Calculated properties

Task: estimate the vdW-DF-cx result for the (010) PdAgS<sub>4</sub> surface [#13] (3.9 Å thick) (remark: doubtful: it includes the strain energy of another functional's geometry).
Answer: surface energy 0.4 J/m2

Q: What does r²SCAN+SOC give for the (100) Sc<sub>2</sub>Al<sub>3</sub>Ge<sub>2</sub> surface [#12] (4.8 Å thick)?
A: The work function is 4.1 eV.

Task: estimate the GGA-PBEsol result for the (11-20) NiSiP<sub>2</sub> surface [#156] (3.4 Å thick).
Answer: work function 5.1 eV

Task: estimate the HSE result for the (100) LaRhNiSnSb surface [#129] (4.4 Å thick).
Answer: computed band gap 0.0 eV

Task: estimate the optB88-vdW result for Ga on the Ta site (Ga<sub>Ta</sub>) in TaTe<sub>4</sub> [#15] (1 in every 6 substituted) (remark: doubtful: it includes the strain energy of another functional's geometry).
Answer: substitution energy 1.8 eV

Task: estimate the B1WC result for Ti<sub>3</sub>SiO<sub>8</sub> [#8].
Answer: computed widest gap near the Fermi level 4.161 eV and computed gap between filled and empty levels 4.161 eV

Task: estimate the DSH result for a neutral Mn vacancy in NaMnCl3 [R-3] (30-atom cell) (remark: doubtful).
Answer: computed widest gap near the Fermi level 3.832 eV

Task: estimate the GGA-PBEsol result for O on the N site (O<sub>N</sub>) in Sr<sub>2</sub>RhPtN [#123] (1 in every 6 substituted).
Answer: density of states within about 0.4 eV of the Fermi level 0.366 states/eV per atom

Q: What does HSE give for Hf5C4N [C2/m] (remark: doubtful: it includes the strain energy of another functional's geometry)?
A: The formation energy is -1.3 eV/atom.

Task: estimate the GGA-PBEsol result for the (001) YZr<sub>2</sub>N<sub>3</sub> surface [#139] (13.9 Å thick).
Answer: surface energy 1.7 J/m2

Q: What does DFT-LDA give for ordered HfS<sub>0.75</sub>SeTe<sub>0.25</sub> [#156] (remark: doubtful: it includes the strain energy of another functional's geometry)?
A: The formation energy is -1.4 eV/atom.

Task: estimate the r²SCAN-L result for LaAuAl<sub>3</sub>Ga<sub>3</sub> [#99].
Answer: density of states within about 0.4 eV of the Fermi level 0.263 states/eV per atom